First-principles data

## a single Ta adatom at a B step (with a triangular microfacet) of Ir(111)
transition-state theory on r2SCAN+rVV10 results
remark: this method missed its lab check on barriers; the program warned about an electronic state
rate per path of hopping along the step's foot (25 °C): 0.00045 s⁻¹
rate per path of hopping along the step's foot (100 °C): 0.59 s⁻¹
rate per path of hopping along the step's foot (250 °C): 2100 s⁻¹
rate per path of hopping along the step's foot (400 °C): 200000 s⁻¹

## a single Ti adatom at a B step (with a triangular microfacet) of Rh(111)
transition-state theory on r2SCAN+rVV10 with PBEsol's prefactor results
remark: this method missed its lab check on barriers; the slab's magnetism may be an artefact; only a scale, as the barrier is under 3 kT
rate per path of hopping along the step's foot (400 °C): 9.7e+10 s⁻¹

## isolated Ag adatom at the B-type step (triangular microfacet) on Al(111)
transition-state theory on RPBE with r2SCAN+rVV10's prefactor results
remark: the same calculation in r2SCAN+rVV10 missed its lab check on barriers
rate per path of hopping along the step's foot (25 °C): 1.3e+06 s⁻¹
rate per path of hopping along the step's foot (100 °C): 2.3e+07 s⁻¹
rate per path of hopping along the step's foot (250 °C): 6.1e+08 s⁻¹
rate per path of hopping along the step's foot (400 °C): 3.8e+09 s⁻¹

## isolated Ir adatom at the A-type step (square microfacet) of Os(0001)
transition-state theory on PBEsol with r2SCAN+rVV10's prefactor results
remark: the same calculation in r2SCAN+rVV10 missed its lab check on barriers
rate per path of hopping along the step's foot (25 °C): 1.8e-13 s⁻¹
rate per path of hopping along the step's foot (100 °C): 2.4e-08 s⁻¹
rate per path of hopping along the step's foot (250 °C): 0.016 s⁻¹
rate per path of hopping along the step's foot (400 °C): 28 s⁻¹